Calculated properties

Crystal, Symmetry, Case, Theory, Remark, Result
AlPt4Mg2Si3, "P-4m2, No. 115", "neutral Al-on-Mg antisite, 40-atom simulation cell, with respect to the elemental phases", PBEsol, -, E_form 0.96 eV
Zn2Cd3S5(100), "C2, No. 5", t_film = 8.9 Å, PET-OMat-S+D3(BJ) (machine-learned potential), -, E_surf 0.97 J m-2
Ca5Pd4Ag, P4/mmm, -, optB88-vdW, doubtful: it includes the strain energy of another functional's geometry, ΔEf -0.66 eV atom⁻¹
In8N3As5, "Pmm2, No. 25", "Se-for-As substitution (site 1 of 3), 1 in every 10 substituted", PBEsol, -, substitution energy -0.81 eV
AgScBaS2Se(110), "Cmcm, No. 63", t_film = 7.7 Å, MS-B86bl, -, IP 4.43 eV
Sr2Li4AsPH2, "Amm2, No. 38", -, PET-OMAD-S (machine-learned potential), -, cell volume per atom 16.4 Å³/atom
Ga2NiSc(010), "Cmcm, No. 63", t_film = 9.5 Å, PET-OMat-S (machine-learned potential), -, E_surf 1.12 J m-2
Ti3VC2Sb2, P3m1, "(11-20) surface, 6.4 Å film", PBEsol, -, mean density of states in a window of roughly ±0.2 eV centred on EF 0.614 states/eV per atom
AuPt2Ca3, "Cmmm, No. 65", -, MACE-MPA-0 (machine-learned potential), -, bulk modulus B0 64 GPa
CaNbRh2, P4/mmm, "(110) surface, 8.9 Å film", r²SCAN+D3(BJ), -, E_surf 1.70 J m-2
ZrHf4Se6Te4, "P3m1, No. 156", "neutral interstitial O atom, 45-atom simulation cell, with respect to the elemental phases", r²SCAN+D3(BJ)-ATM, doubtful: it includes the strain energy of another functional's geometry, E_form -2.22 eV
Al6Ni3PtCo2, "P2/m, No. 10", -, HSE06, -, mean density of states in a window of roughly ±0.4 eV centred on EF 0.226 states/eV per atom; electron spin polarization in an energy window around EF 3.13 %; largest on-site spin moment 1.387 μB
GaNi4Sc, "Cmmm, No. 65", "neutral Ga-on-Sc antisite, supercell of 36 atoms", LDA, -, mean density of states in a window of roughly ±0.4 eV centred on EF 0.723 states/eV per atom
BaNa4As2, "R-3m, No. 166", -, PBEsol, -, ΔEf -0.59 eV atom⁻¹
TiCr2O4, "Fddd, No. 70", -, r²SCAN+rVV10, doubtful: it relaxed to a cell whose proportions differ from the given one's by over 8%, computed largest gap near EF 0.840 eV; computed ε(lowest unoccupied) − ε(highest occupied) 0.840 eV
InSc4GeC2(11-20), "P-6m2, No. 187", t_film = 6.6 Å, HSE06, doubtful: it includes the strain energy of another functional's geometry, E_surf 1.46 J m-2
TiSi5C6, "R3, No. 146", "neutral C-on-Si antisite (site 1 of 3), 48-atom simulation cell, with respect to the elemental phases", MACE-MPA-0 (machine-learned potential), -, E_form 4.20 eV
GaB4P5, R3m, "neutral B vacancy (site 3 of 4), 40-atom cell, from the pure elements", HSE06, doubtful: it includes the strain energy of another functional's geometry, E_form 4.05 eV
CaSrS2O8, "P-3m1, No. 164", "F-for-O substitution (1-fold site), 1 in every 24 substituted", AM05, -, M_tot per cell 1 μB; largest on-site spin moment 0.274 μB
CuO, P42/mmc, "neutral Cu vacancy, under +1.5% of biaxial strain in the (001) plane, 32-atom cell, Cu-rich", PBEsol, doubtful, E_form 1.45 eV
Nb2TaGe2, "P4/mbm, No. 127", -, PBEsol+DMFT, -, long-time d-shell moment in the paramagnet (maximum over sites) 0.040 μB; maximum instantaneous local moment of a d shell 1.716 μB; quasiparticle mass enhancement 1.056
Pd9AgBi2, P4/mmm, "neutral O interstitial, 24-atom cell", PBEsol, -, mean density of states in a window of roughly ±0.4 eV centred on EF 0.661 states/eV per atom
Zr3Fe2Cu, P4/mmm, "(110) surface, 8.8 Å film", r²SCAN, -, average nearest-neighbor distance 2.605 Å; height difference between the highest and lowest nuclei in the film 6.848 Å; separation of the closest pair of atoms 2.475 Å
AlAgSe2, "P-4m2, No. 115", "Cd-for-Ag substitution, 1 in every 8 substituted", MS-PBEl, doubtful: it includes the strain energy of another functional's geometry, substitution energy 0.74 eV